According to DFT-r2SCAN, Lu2Zr2Cu2O (I4/mmm) has a magnetization M of 0.0 μ_B/atom.

At the DFT-r2SCAN level, Pt2Si (P-62m) shows a magnetization M of 0.0 μ_B/atom.

At the DFT-r2SCAN level, Mo2Ni3P (Fd-3m) (remark: the magnetic order is undecided) shows a magnetization M of 0.1 μ_B/atom.

At the DFT-r2SCAN level, VW5B3 (Cm) shows a magnetization M of 0.0 μ_B/atom.

According to DFT-r2SCAN, beta-tridymite SiO2 has a magnetization M of 0.0 μ_B/atom.

At the DFT-r2SCAN level, Ho3Pt2Al4 (P-6) (remark: 4f moments left out) shows a magnetization M of 0.0 μ_B/atom.

At the DFT-r2SCAN level, Rh2ZnGa (Fm-3m) shows a magnetization M of 0.0 μ_B/atom.

At the DFT-r2SCAN level, YCo2B2 (I4/mmm) shows a magnetization M of 0.0 μ_B/atom.